Zn2Cd2Se2STe (space group Pmm2) was studied in HSE06+D3(BJ) (remark: doubtful: it includes the strain energy of another functional's geometry), where its energy of mixing from Cd4Se2STe and Zn4Se2STe in the Pmm2 structure equals 15.87 meV/atom.